| crystal | system | theory | remark | energy of the heaped or upright form less the flat-lying form [eV] |
|---|---|---|---|---|
| Fe_5 cluster on TiN(111) with O at 100% of the next-layer N sites | before reaction with the surface | RPBE | the same calculation in r2SCAN+rVV10 missed its lab check; a larger cell may hold a lower, longer shape; an idealized termination | -0.13 |
| a 5-atom Sb cluster on monolayer 1T-HfS2 | unreacted with the surface | rev-vdW-DF2 | the same calculation in r2SCAN+rVV10 missed its lab check | -1.32 |
| supported Ni_4 cluster on a single layer of MoTe2 | before reaction with the surface | rev-vdW-DF2 | the same calculation in r2SCAN+rVV10 missed its lab check; an atom lies within the surface; rests on an intact structure that is metastable against reacting with the surface; the flat form isn't level | 1.28 |
| a 6-atom Fe cluster on hydroxylated monoclinic HfO2(-111), with 2.3 terminal OH and 2.3 bridging OH per nm² | unreacted with the surface | DFT (PBEsol) | the same calculation in r2SCAN+rVV10 missed its lab check; rests on an intact structure that is metastable against reacting with the surface; the flat form isn't level | -1.66 |
| Ag_3 cluster supported on bare rutile TiO2(110) | before reaction with the surface | r2SCAN+rVV10 | this method missed its lab check; depends on the slab's thickness | -0.05 |
| Re_5 cluster on the clean Ta-terminated θ-TaN(0001) surface | before reaction with the surface | r2SCAN+rVV10 | this method missed its lab check; a larger cell may hold a lower, longer shape; the program warned about an electronic state; the slab's magnetism may be an artefact | 1.81 |
| 4-atom Nb nanocluster on the CH3-capped Si(111) surface, one CH3 per top Si atom | before reaction with the surface | HSE06+D3(BJ)//r2SCAN+rVV10 | the same calculation in r2SCAN+rVV10 missed its lab check; may include a change of the surface itself; rests on an intact structure that is metastable against reacting with the surface | -0.04 |
| supported Ag_5 cluster on a single layer of MoSe2 | before reaction with the surface | rev-vdW-DF2 | the same calculation in r2SCAN+rVV10 missed its lab check; the flat form isn't level | -0.03 |
| 4-atom Au cluster on the bare NiAl(110) surface | before reaction with the surface | r2SCAN+rVV10 | this method missed its lab check; a larger cell may hold a lower, longer shape | 0.43 |